Simulation summary

According to HSE06, Zn on Al's site next to Zn on Al's site in alpha-Al2O3 in R-3c (charge -1, spin 1/2, about C1 symmetry, nucleus: O with 3 Al at 1.83 to 1.96 Å and 1 Zn at 2.14 Å, 2.48 Å from the atom with the most spin) (remark: HSE06, which gave the structure, may spread the hole too far) has an a_iso(¹⁷O) of -20.3 MHz, a ¹⁷O dipolar hyperfine coupling T (A∥ = a_iso + 2T) of -22.1 MHz, an e²qQ/h for ¹⁷O of 2.16 MHz, an EFG asymmetry parameter η of 0.30, a local spin population from Voronoi analysis of 0.129 electrons and a net s-electron spin within the atom's projector augmented-wave sphere of 0.004 electrons.

According to r²SCAN on HSE06 geometries, a nearest-neighbor Ta(Zr)–N(O) pair in monoclinic zirconium oxide in P2₁/c (charge -1, spin 1/2, on the O site with 4 Zr at a mean 2.21 Å, about C1 symmetry, nucleus: O with 2 Zr at 2.07 to 2.14 Å and 1 Ta at 2.10 Å, 2.1 Å from the atom with the most spin) (remark: in a test radical the isotropic part was over 25% off the all-electron value) has an a_iso(¹⁷O) of 0.39 MHz and a ¹⁷O dipolar hyperfine coupling T (A∥ = a_iso + 2T) of -1.21 MHz.

According to r²SCAN on HSE06 geometries, Sr on Hf's site next to interstitial Cu in monoclinic HfO2 in P21/c (charge +2, spin 1/2, about C1 symmetry, nucleus: O with 1 O at 2.09 Å and 4 Hf at 2.15 to 2.45 Å, 2.09 Å from the atom with the most spin) (remark: in a test radical the isotropic part was over 25% off the all-electron value) has an a_iso(¹⁷O) of -91.3 MHz and a ¹⁷O dipolar hyperfine coupling T (A∥ = a_iso + 2T) of -64.6 MHz.